DFT results

At the r²SCAN ΔSCF on r²SCAN+rVV10 geometries level, a C atom (bonded to 3 H and Al) of intact adsorbed AlMe2(OiPr) on bare Rh(111) slab (coverage 1.01 per nm²) (remark: its lab check passed, but had no case like this; partly dissociated, with a bond stretched by over 18%; at best metastable, as a reacted form is lower) shows a C 1s core-electron binding energy (CEBE) from EF on a scale anchored to one measured line of 283.19 eV.
According to HISS, H_i defect in amorphous In-Ga-Zn oxide, cation ratio In:Ga:Zn = 5:1:6 (remark: a learned potential made the glass; leaves out levels buried in the valence band) has a σ_sites of the occupied KS H level, charge -1 of 0.15 eV.